{"formula": "CdN2Si", "sg": "I-42d, tetragonal", "case": "antimony-for-silicon substitution (Sb(Si)), 1/8 substitution", "xc": "DFT (PBEsol)", "substitution energy [eV]": 5.45}
{"formula": "Al2LaSc2", "sg": "P4/mbm, tetragonal", "case": "(100) face, 4.3 Å thin film", "xc": "hybrid DFT (HSE06)", "work function [eV]": 3.88}
{"formula": "In2Sn2Sr3", "sg": "Immm, orthorhombic", "case": "(100) face, 11.4 Å thin film", "xc": "SG4", "work function [eV]": 3.50}
{"formula": "GST124 (GeSb2Te4)", "sg": "R3m, rhombohedral", "case": "lithium-for-germanium substitution (Li(Ge)), 1/4 substitution", "xc": "TASK", "calculated widest gap near the Fermi level [eV]": 0.350, "calculated gap between filled and empty levels [eV]": 0.000}
{"formula": "ordered W0.5Mo2.5Ir2Pt", "sg": "Pmm2, orthorhombic", "case": "neutral antisite platinum on the molybdenum sublattice (Pt(Mo)) (site 3 of 5), supercell size: 48 atoms", "xc": "DFT (PBEsol)", "density of states within about 0.4 eV of the Fermi level [states/eV per atom]": 0.614}
{"formula": "Ca6Si2SO", "sg": "C2/m", "xc": "PBEsol+D3", "mean electron effective mass [electron masses]": 0.21}
{"formula": "BiGe2Sb3Te8", "sg": "Cm, monoclinic", "case": "neutral native antimony interstitial (Sb(i)), supercell size: 42 atoms", "xc": "r2SCAN+rVV10", "calculated gap between filled and empty levels [eV]": 0.000}
{"formula": "Ag8Ga", "sg": "I4/mmm, tetragonal", "case": "(110) face, 12.1 Å thin film", "xc": "DFT (r2SCAN)", "density of states within about 0.2 eV of the Fermi level [states/eV per atom]": 0.306}
{"formula": "CaCu2O4", "sg": "I41/a", "case": "Zn substituting for Cu, 1 in 8", "xc": "HSE12", "calculated widest gap near the Fermi level [eV]": 1.711, "calculated gap between filled and empty levels [eV]": 1.711, "net spin moment of the cell [μB]": 1, "largest spin moment on one atom [μB]": 0.203}
{"formula": "La2SnO5", "sg": "Pbam", "case": "H substituting for O (next to 4 La), 1 in 20", "xc": "DFT (r2SCAN)", "lattice constant a [Å]": 6.534, "lattice constant b [Å]": 9.743, "lattice constant c [Å]": 3.418, "mean distance from the doped site to its 4 nearest neighbours [Å]": 2.433, "change in volume per atom [%]": -0.144}
{"formula": "AgAuS", "sg": "P21/m", "xc": "r2SCAN+D4", "calculated widest gap near the Fermi level [eV]": 0.517, "calculated gap between filled and empty levels [eV]": 0.517}
{"formula": "CaSb", "sg": "P6_3/mmc, hexagonal", "case": "(10-10) face, 12.3 Å thin film", "xc": "r2SCAN+SOC", "remark": "doubtful", "work function [eV]": 3.10}
{"formula": "AgGaSc", "sg": "P6_3/mmc, hexagonal", "xc": "PET-MAD-S 1.6 (machine-learned potential)", "volume [Å³ per atom]": 18.4}
{"formula": "ordered Cd0.75Zn0.25S0.75Te0.25", "sg": "P3m1, trigonal", "case": "(11-20) face, 8.3 Å thin film", "xc": "DFT (r2SCAN)", "electron affinity [eV]": 3.85}
{"formula": "MnTa", "sg": "Pm-3m, cubic", "case": "(110) face, 8.6 Å thin film", "xc": "DFT (PBEsol)", "net magnetic moment [μB per atom]": 0.24}
{"formula": "F11NaTiZr2", "sg": "C2/m, monoclinic", "case": "chlorine-for-fluorine substitution (Cl(F)) (site 1 of 5), 1/22 substitution", "xc": "DFT (r2SCAN)", "lattice constant a [Å]": 9.334, "lattice constant b [Å]": 6.734, "lattice constant c [Å]": 8.005, "mean distance from the doped site to its 2 nearest neighbours [Å]": 2.590, "change in volume per atom [%]": 0.519}
{"formula": "Ba2ZnNSb", "sg": "P21/m", "xc": "hybrid DFT (HSE06)", "mean distance from Ba to its nearest neighbour [Å]": 2.729}
{"formula": "P2YZr", "sg": "R-3m, rhombohedral", "case": "neutral native zirconium interstitial (Zr(i)), supercell size: 28 atoms", "xc": "DFT (PBEsol)", "density of states within about 0.4 eV of the Fermi level [states/eV per atom]": 0.387}
{"formula": "Al4MoTi", "sg": "Imma, orthorhombic", "case": "(001) face, 12.1 Å thin film", "xc": "DFT (r2SCAN)", "remark": "doubtful: the run may have ended in a false, metastable or unconverged electronic or spin state", "spin polarisation near the Fermi level [%]": 2.63}
{"formula": "Pt2PdIn4", "case": "(10-11) film, about 7 Å thick (on the ordered crystal's own axes), with Mg for the outermost In", "xc": "DFT (r2SCAN)", "remark": "doubtful", "density of states within about 0.2 eV of the Fermi level [states/eV per atom]": 0.375}
{"formula": "Fe5Sn", "sg": "P2/m, monoclinic", "xc": "SOGGA", "net magnetic moment [μB per atom]": 1.75}
{"formula": "NbW", "sg": "P4/nmm, tetragonal", "xc": "DFT (r2SCAN)", "density of states within about 0.2 eV of the Fermi level [states/eV per atom]": 0.605}
{"formula": "CIn2OTi4", "sg": "P-3m1, trigonal", "case": "nitrogen-for-carbon substitution (N(C)), 1/4 substitution", "xc": "DFT (PBEsol)", "density of states within about 0.4 eV of the Fermi level [states/eV per atom]": 0.574}
{"formula": "Al4Ga2N3P3", "sg": "P3m1, trigonal", "case": "neutral copper interstitial (Cu(i)), supercell size: 48 atoms", "xc": "PBEsol+D3(BJ)", "calculated gap between filled and empty levels [eV]": 0.000}